Computed values

Formula, Symmetry, System, Method, Remark, Result
η-Sn4Au, Ccce, -, WC, -, density of states within about 0.2 eV of the Fermi level 0.454 states/eV per atom
PdTiGe, P-62m, -, DFT (PBEsol), -, density of states within about 0.2 eV of the Fermi level 0.491 states/eV per atom
Sn2Ag3Ni3, P4mm, 10 GPa, DFT (PBE), -, density of states within about 0.2 eV of the Fermi level 0.435 states/eV per atom
tin(II) telluride, Fm-3m, constrained to the GeTe lattice, DFT (PBEsol), doubtful, density of states within about 0.2 eV of the Fermi level 0.122 states/eV per atom
Zr2SeS, Imm2, -, r2SCAN meta-GGA, -, density of states within about 0.2 eV of the Fermi level 0.082 states/eV per atom
NbTiSiGe, Pmm2, -, r2SCAN+rVV10, -, density of states within about 0.2 eV of the Fermi level 0.486 states/eV per atom
Ba2CeRuO6, Fm-3m, -, DFT (PBEsol), -, density of states within about 0.2 eV of the Fermi level 0.398 states/eV per atom; spin polarisation near the Fermi level -90.00 %; largest spin moment on one atom 1.370 μB
PbCrO4, Cmmm, -1% (001) biaxial strain, DFT-LDA, -, density of states within about 0.2 eV of the Fermi level 0.443 states/eV per atom; spin polarisation near the Fermi level 94.15 %; largest spin moment on one atom 1.857 μB